First-principles data

When Hf2TiNb4C5 (#164) is calculated with r²SCAN, the density is 8.96 g/cm³, the energy above competing phases is 8 meV/atom, the cohesive energy is 7.58 eV/atom and the states at Fermi level is 0.27 per eV per atom.

When Si on P's site in IrSbPS4Br3 (P-1) is calculated with the study of a defect (r2SCAN+rVV10, against HSE06's band edges), the defect's formation energy in mid-gap, under the growth that favours it is 0.72 eV.

We ran r²SCAN on the (010) face of In3GeO6 (#36) and found that its surface energy is 0.48 J/m2.

We ran r²SCAN on BaLuHO2 (#74) and found that its bulk modulus is 95 GPa.

We ran HSE on Ga18Al17Ge2As35 (#1) and found that its calculated least direct gap is 1.86 eV and its calculated band gap with spin-orbit coupling is 1.76 eV.

When NaPtRhO4 (#10) (no spin) is calculated with r²SCAN, the density is 7.27 g/cm³ and the cohesive energy is 4.40 eV/atom.

We ran r2SCAN with spin-orbit coupling, by independent particles and with the shift to HSE06's gap on SbB3S6 (#2) (gap: HSE06, wavelength: 589, thickness: 500) and found that its spread of the onset of absorption between polarisations with spin-orbit coupling is 0.10 eV, its absorption coefficient at 589 nm with spin-orbit coupling is 0 per μm, its limiting solar efficiency of a film 500 nm thick with spin-orbit coupling is 2.5 %, its electronic permittivity by independent particles with spin-orbit coupling is 5.08 and its Abbe number with spin-orbit coupling is 10.9.

When the (010) face of sodium oxide (#62) is calculated with r²SCAN, the surface energy is 0.61 J/m2.

When PrNi3 (#166) is calculated with r²SCAN, the density is 8.78 g/cm³, the energy above competing phases is 6 meV/atom and the states at Fermi level is 0.75 per eV per atom.

When the (10-11) face of Nb3W2Si3C (#193) is calculated with r2SCAN+rVV10, the work function is 4.26 eV.

We ran r2SCAN+rVV10 on ordered GaTe0.75Se0.25 (#194) and found that its bulk modulus is 27 GPa.

When the (110) face of Pd2CuAg (#123) is calculated with r2SCAN+rVV10, the work function is 4.94 eV.

When NiZn2 (P-3) is calculated with r²SCAN, the net magnetic moment is 0.00 μB/atom.

We ran r²SCAN on ScPd4Cd3 (#139) and found that its elongation of the equilibrium shape is 1, its flatness of the equilibrium shape is 1.05, its mean surface energy of the equilibrium shape is 1.24 J/m², its formation energy of a 5 nm particle is -0.449 eV per atom, its sphericity of the equilibrium shape is 0.95 and its share of the equilibrium shape on {001} is 6 %.

When ordered Hg0.75Zn0.25F (#14) is calculated with r2SCAN+rVV10, the calculated band gap is 1.38 eV.

We ran r²SCAN on the (112) face of LuTi2Ni4Pd5 (#123) (no spin) and found that its surface energy is 2.06 J/m2.